At the G0W0@ωB97X-D3(BJ)//ωB97X-D3(BJ) level, gaseous C5Me5 (name: pentamethylcyclopentadienyl radical) (remark: not checked against measurements) shows a binding energy of occupied level 19 (counted from the highest, with levels of like energy grouped) of 24.1 eV and a binding energy of occupied level 20 (counted from the highest, with levels of like energy grouped) of 26.5 eV.